{"formula": "the coincidence interface of Al-terminated θ-CuAl2(001) with TiN(001)", "case": "matched at 1:4 surface cells, rotated by 0°, TiN strained by 0.3% and 0.3%", "xc": "DFT-PBEsol", "remark": "not checked against measurements; an idealized interface", "W_sep for cleavage within the CuAl2, interfacial CuAl2 layer left on the interface [J m-2]": 2.68}
{"formula": "NiSi2", "sg": "Fm-3m", "case": "free-standing 1.05 nm diameter [100] nanowire, 36 atoms per repeat, as Ni12Si24", "xc": "DFT (r2SCAN)", "density of states at the Fermi level [states/(eV atom)]": 0.291}
{"formula": "Cu(111) (clean surface)", "case": "intact adsorbed Ge2H6, adsorbed at an areal density of 1.14/nm²", "xc": "r2SCAN on r2SCAN+rVV10 geometries", "remark": "partly dissociated, with a bond stretched by over 18%; at best metastable, as a reacted form is lower", "work function with the adsorbate present [eV]": 4.50}
{"formula": "gaseous In(SH)", "case": "name: (sulfanyl)indium", "xc": "binary-encounter-Bethe (BEB) theory on Hartree-Fock orbitals with an ωB97M-V threshold", "remark": "not checked against measurements", "σ_ion (total, electron impact, 10 eV) [Å²]": 0.482, "σ_ion (total, electron impact, 12 eV) [Å²]": 1.41, "σ_ion (total, electron impact, 15 eV) [Å²]": 2.93, "σ_ion (total, electron impact, 20 eV) [Å²]": 4.99, "σ_ion (total, electron impact, 30 eV) [Å²]": 7.16, "σ_ion (total, electron impact, 50 eV) [Å²]": 8.67}